{"formula": "InGaZnO₄ in the amorphous phase", "case": "Zn atom (bonded to 5 O; to 4 O without the defect; 3.77 Å from the defect) at an O vacancy (charge +2; the missing O was bonded to 1 In, 1 Ga and 1 Zn; nearest metals In at 2.1 Å, Ga at 2.3 Å, Zn at 2.4 Å, In at 3.0 Å and In at 3.4 Å)", "xc": "HSE06 on r²SCAN geometries", "remark": "such values missed their lab check; a learned potential made the glass", "C_Q (e²qQ/h) of ⁶⁷Zn [MHz]": 33.3}